Calculated properties

| compound | space group | case | theory | remark | result |
|---|---|---|---|---|---|
| trigonal V₂TiBaO₈ | P3̄m1 | - | DFT-PBEsol | - | elastic constant C33 101.5 GPa; elastic constant C44 29.81 GPa; Poisson's ratio (Hill average) 0.307; longitudinal speed of sound in a polycrystal 5.679 km/s; transverse speed of sound in a polycrystal 2.997 km/s; elastic Debye temperature 401.5 K |
| rhombohedral AlNiCo₂ | R3m | - | DFT-PBEsol | - | volume 11.2 Å³ per atom |
| (001)-oriented tetragonal AgNa₂Cl₃ surface | I4/mmm | 8.3 Å slab | N12-SX | - | calculated band gap 3.46 eV |
| (110)-oriented tetragonal CuNi₂Ti surface | P4/mmm | 8.6 Å slab | vdW-DF3-opt1 | - | work function 4.76 eV |
| rhombohedral BiK₂RbI₆ | R3 | potassium-site barium (BaK) (site 1 of 2), site fraction 1/8 | DFT-PBEsol | - | net spin moment of the cell 1 μB; largest spin moment on one atom 0.137 μB |
| Sr2HgP2 | Cmc21 | neutral Sr vacancy (5-fold site), 30-atom cell, from the pure elements | BEEF-vdW | doubtful: it includes the strain energy of another functional's geometry | defect formation energy 4.30 eV |
| (101)-oriented rutile MoO₂ surface | - | 5.2 Å slab | vdW-DF2 | - | density of states within about 0.2 eV of the Fermi level 0.420 states/eV per atom; largest spin moment on one atom 0.000 μB |
| tetragonal Rh₂YAs₂ | P4/nmm | neutral rhodium interstitial (Rhᵢ), supercell of 30 atoms | DFT-r2SCAN | - | density of states within about 0.4 eV of the Fermi level 0.514 states/eV per atom |
| Mg3ZrIr4 | Im-3m | neutral Ir-on-Zr antisite, 32-atom cell | DFT-HSE06 | - | density of states within about 0.4 eV of the Fermi level 0.324 states/eV per atom |
| Zr2Ta4C5Si | Pm | neutral C vacancy (site 4 of 5), 24-atom cell, from the pure elements | DFT-r2SCAN | - | defect formation energy 1.76 eV |
| CsTlF2 | C2/m | (010) surface, 8.3 Å film | mTASK | - | ionization potential 5.29 eV |
| CsCl-type AgY | - | neutral yttrium vacancy (VY), supercell of 32 atoms, under silver-rich conditions | PET-MAD-S 1.6 (machine-learned potential) | - | defect formation energy 1.28 eV |